Formula, Symmetry, Case, Functional, Result
orthorhombic MoScO₄, #60, -, r2SCAN+U, highest mode slope 3.1 cm-1/GPa; highest mode Gruneisen parameter 0.75; least Gruneisen parameter of modes from 50 cm-1 -4.7; bulk modulus 184 GPa
trigonal Bi₃Te₂S, #164, -, r2SCAN+rVV10, percent change of axes for 1 percent of volume (a) 0.13; percent change of axes for 1 percent of volume (c) 0.74
alpha-Sr₂P₂O₇, -, p-type conduction, HSE06+SOC, Seebeck coefficient at 300 K (doping 1e+18 per cm³) 660 μV/K; Seebeck coefficient at 300 K (doping 1e+19 per cm³) 461 μV/K; Seebeck coefficient at 300 K (doping 1e+20 per cm³) 263 μV/K; Seebeck coefficient at 300 K (doping 1e+21 per cm³) 76 μV/K
rhombohedral NbLaBa₂O₆, #148, -, r²SCAN, mean phonon frequency (Ba) 89 cm-1; mean phonon frequency (La) 144 cm-1; mean phonon frequency (Nb) 241 cm-1; mean phonon frequency (O) 335 cm-1